Simulation summary

β-Si3N4(0001) with 6.0 NH2 and 6.0 NH per nm², N atom (in F5H5HfN3W; bonded to W and Hf; accepting an H bond from N) of the adsorbed product of the step Hf-N-H* + WF6 → Hf-N-WF5* + HF (earlier: HfCl4 binds at N-H and loses Cl as HCl, then NH3 replaces the grafted group's Cl with NH2, releasing HCl (three times)), coverage 0.67 per nm² by r2SCAN+rVV10 (remark: the product may have lower forms) -> r(N-W) 1.75 Å, r(N-Hf) 2.19 Å, H···acceptor distance of the hydrogen bond accepted from N 1.90 Å, height along the surface normal, measured from the adsorbate-free slab's topmost heavy atom 1.1 Å
hafnium zirconium oxide (HfZrO4) (Pc), N_O–W_Hf complex, polar orthorhombic phase, alternating Hf and Zr (001) planes, +1 charge state, 3-fold coordinated O site, C1 symmetry by HSE06 at r2SCAN's lattice -> N-W bond distance at the defect site 1.742 Å